Q: What does HSE06 on r²SCAN geometries give for an O atom (bonded to 3 Ga; 2.65 Å from the defect) at interstitial H (charge -1; as H on metal; nearest metals Ga at 1.5 Å, Ga at 2.2 Å, Ga at 2.8 Å, Ga at 3.1 Å and Ga at 3.7 Å) in amorphous In-Ga oxide (In:Ga = 1:2) (remark: such values missed their lab check; a learned potential made the glass; usually not the lowest form at this charge; includes a lasting rearrangement of the glass)?
A: The oxygen-17 quadrupolar coupling C_Q is 5.34 MHz.

Q: What does r²SCAN (VASP) give for Te on Al's site at the intrinsic stacking fault on (111) in Al (space group Fm-3m) (remark: not checked against measurements)?
A: The ΔE_seg (site adjacent to the fault plane, nearest position, negative = segregation favored) is -0.162 eV.

Q: What does PBEsol on r²SCAN geometries give for Sb substituting for N at an IDB*-type inversion domain boundary on (10-10) in hexagonal GaN (space group P63mc, hexagonal) (in the q = 0 charge state) (remark: not checked against measurements)?
A: The ΔE_seg (site adjacent to the fault plane, nearest position, negative = segregation favored) is 0.149 eV and the segregation energy at the lowest-energy site near the fault (negative = bound) is -0.041 eV.

Task: estimate the rev-vdW-DF2 result for CH3CH2CH2CH2 adsorbed on Si-terminated ZrSi2(021) (axes c < a < b).
Answer: shortest C-Si distance (adsorbate C, surface Si) 1.94 Å, shortest C-Zr distance (adsorbate C, surface Zr) 2.82 Å, shortest H-Zr distance (adsorbate H, surface Zr) 2.23 Å and maximum C-C bond length within the adsorbate 1.54 Å

Task: estimate the rev-vdW-DF2 result for the elementary step CCHCHC* → 2CHC* on IrAl(110) (Al/Ir-terminated).
Answer: breaking C–C bond length in the transition state 2.20 Å, absolute value of the transition-state imaginary frequency, frozen slab 363 cm^-1, net QTAIM charge on the adsorbate in the transition state -1.53 e and zero-point energy correction to the forward activation energy -0.12 eV

Q: What does harmonic transition-state theory on RPBE//rev-vdW-DF2 give for breakdown of CH3CO already adsorbed on rhodium (111) into CH3* and CO*?
A: The log10 of the forward rate coefficient in s⁻¹ at 200 °C is 0.0, the log10 of the forward rate coefficient in s⁻¹ at 300 °C is 2.2, the log10 of the forward rate coefficient in s⁻¹ at 400 °C is 3.8 and the log₁₀(k_−1/s⁻¹), reverse step, per site with θ = 1 for each reacting adsorbate, T = 300 °C is -1.0.

Task: estimate the r²SCAN result for an O atom (bonded to 4 In; 3.49 Å from the defect) at an O vacancy holding two H (charge +2; as one H on metal and a hydroxyl; the missing O was bonded to 3 In; nearest metals In at 1.8 Å, In at 2.5 Å, In at 2.7 Å, Zn at 3.3 Å and In at 3.5 Å) in a-In–Ga–Zn–O with cation ratio In:Ga:Zn = 3:1:1 (remark: such values missed their lab check; a learned potential made the glass).
Answer: oxygen-17 quadrupolar coupling C_Q -2.48 MHz and asymmetry parameter η of the electric field gradient tensor 0.59

Task: estimate the BEEF-vdW on rescaled rev-vdW-DF2 geometries result for Ti in place of one Co atom 4.3 Å below the Co/Si-terminated CoSi(100) surface (remark: the same calculation in rev-vdW-DF2 missed its lab check on pure metals; the clean slab may be magnetic).
Answer: E_f(Ti_Co) vs. solid Ti and FM bulk Co 1.42 eV